According to WC, the (110) surface plane of rock-salt NbC (space group #225) (12.6 Å film) (remark: doubtful: it includes the strain energy of another functional's geometry) has a surface energy of 3.4 J/m². Experimentally, NbC (Fm-3m) has a mean surface energy of 2.35 J/m².
At the r2SCAN meta-GGA level, 4H-NbSe2 (space group #187) shows a density of states within about 0.4 eV of the Fermi level of 0.718 states/eV per atom.
According to MEAM (force field), Pt3Ni4 intermetallic (space group #12) has a shear modulus (Hill average) of 69.08 GPa, a Young's modulus (Hill average) of 187.7 GPa, a Poisson's ratio (Hill average) of 0.358, a longitudinal speed of sound in a polycrystal of 4.544 km/s, a transverse speed of sound in a polycrystal of 2.134 km/s and an elastic Debye temperature of 305.5 K.
According to rev-vdW-DF2, a nanosheet of titanium tin selenide (TiSnSe4) (space group #31) (2 layers) has a computed band gap of 0.0 eV.